First-principles data

We ran r²SCAN+rVV10 on a (100) slab of NaTaTe2 (sodium tantalum telluride) (P2_1/m, monoclinic) and found that its ionisation energy is 4.3 eV.
When the (102) surface of Li6BaCa3P2N8 (P21/c) is calculated with r²SCAN, the ionisation energy is 1.9 eV.
We ran r²SCAN+rVV10 on a (0001) slab of Bi2ZnF12 (bismuth zinc fluoride) (R-3, rhombohedral) and found that its ionisation energy is 10.9 eV.
When a (100) slab of iron(III) tantalate (I4_1md, tetragonal) is calculated with r²SCAN, the ionisation energy is 7.2 eV.
We ran r²SCAN on a (11-20) slab of BeWN2 (beryllium tungsten nitride) (R3m, rhombohedral) and found that its ionisation energy is 4.2 eV.
We ran r²SCAN+rVV10 on a (10-1) slab of Sr9Bi2Te6 (strontium bismuth telluride) (P2_1/c, monoclinic) and found that its ionisation energy is 3.8 eV.
We ran r²SCAN on a (010) slab of BeAl2SiN4 (Pc, monoclinic) and found that its ionisation energy is 5.8 eV.
When a (011) slab of TlCaPb2SnV3O12 (P-1, triclinic) is calculated with r²SCAN, the ionisation energy is 6.3 eV.
We ran r²SCAN+rVV10 on a (010) slab of CdAl2SiP4 (Pmn2_1, orthorhombic) and found that its ionisation energy is 5.9 eV.
When a (010) slab of beryllium sulfide (Pc, monoclinic) is calculated with r²SCAN, the ionisation energy is 5.5 eV.
We ran r²SCAN+rVV10 on a (101) slab of TiGe2F8 (P2_1/c, monoclinic) and found that its ionisation energy is 7.4 eV.
When a (10-1) slab of Ge2P2Se6 (P2_1/c, monoclinic) is calculated with r²SCAN+D4, the ionisation energy is 5.7 eV.
We ran r²SCAN on the (001) surface of Ca2NbO4 (Pbca) and found that its ionisation energy is 1.1 eV.
We ran r²SCAN on a (11-20) slab of AgCu3I4 (silver copper iodide) (R3m, rhombohedral) and found that its ionisation energy is 5.0 eV.
When the (20-1) surface of MgV2O6 (C2/m) is calculated with r²SCAN, the ionisation energy is 8.8 eV.
When the (11-20) surface of Sc2Hf3Co3Cu2Sn2Sb3 (R3m) (no spin) is calculated with r²SCAN, the ionisation energy is 4.2 eV.
We ran r²SCAN+U+rVV10 on a (201) slab of alpha-cobalt metavanadate (C2/m, monoclinic) and found that its ionisation energy is 8.0 eV.
We ran r²SCAN+rVV10 on a (100) slab of ordered Hg0.3Cd0.7F2 (C2/m, monoclinic) and found that its ionisation energy is 8.3 eV.
We ran r²SCAN on the (111) surface of Sm2O3 (Ia-3) (remark: 4f levels left out) and found that its ionisation energy is 5.5 eV.
When a (001) slab of Cu2CdSiS4 (I-42m, tetragonal) is calculated with r²SCAN, the ionisation energy is 5.1 eV.
When a (100) slab of YRh3O6 (yttrium rhodium oxide) (P2_12_12_1, orthorhombic) is calculated with r²SCAN, the ionisation energy is 3.5 eV.
When the (01-18) surface of Mg3ZnO4 (R-3m) is calculated with r²SCAN+rVV10, the ionisation energy is 5.2 eV.
We ran r²SCAN+U on a (100) slab of nickel dioxide (Fd-3m, cubic) (no spin) and found that its ionisation energy is 6.9 eV.
We ran r²SCAN on a (001) slab of K2MgH4 (potassium magnesium hydride) (Pnma, orthorhombic) and found that its ionisation energy is 4.6 eV.
When a (010) slab of Bi2Zr5O13 (bismuth zirconium oxide) (P2_1/c, monoclinic) is calculated with r²SCAN, the ionisation energy is 5.7 eV.
When a (100) slab of sodium gallate (Pna2_1, orthorhombic) is calculated with r²SCAN+rVV10, the ionisation energy is 5.2 eV.
When a (111) slab of LiWO3 (lithium tungsten oxide) (P-1, triclinic) is calculated with r²SCAN, the ionisation energy is 4.4 eV.
We ran r²SCAN on the (0001) surface of SrHfTeO6 (P312) and found that its ionisation energy is 5.2 eV.
We ran r²SCAN+rVV10 on the (132) surface of Na5In2Ga3O10 (P-1) and found that its ionisation energy is 5.2 eV.
We ran r²SCAN+rVV10 on a (001) slab of Bi2OS2 (P4/nmm, tetragonal) and found that its ionisation energy is 5.1 eV.
When the (001) surface of Ga2SbO5 (Cmcm) is calculated with r²SCAN+rVV10, the ionisation energy is 6.1 eV.
When the (001) surface of Sc4Zr9S24 (C2/m) is calculated with r²SCAN, the ionisation energy is 6.2 eV.